We ran LDA on Zr substituting for Y in YAlO3 (Imma) (1 in 8) (remark: doubtful) and found that its total spin magnetic moment of the cell is 0.099 Bohr magnetons and its maximum local spin moment is 0.099 Bohr magnetons. When Cs2KTeH (#123) is calculated with PBEsol (remark: doubtful: the cell and its end members may not have kept one structure), the mixing energy relative to K3TeH and Cs3TeH in the Pm-3m structure is 28.58 meV atom⁻¹. When the (100) surface of GeAs (I4mm) (9.3 Å film) is calculated with PBE, the vacuum work function is 4.8 eV. When a (010) film of platinum germanide (PtGe) (around 7 angstroms thick, outermost platinum swapped out for cobalt) is calculated with PBE, the density of electronic states g(E) within roughly 0.2 eV on either side of the Fermi level is 0.673 states/eV per atom, the spin polarisation near the Fermi level is -26.50 % and the maximum local spin moment is 0.312 Bohr magnetons.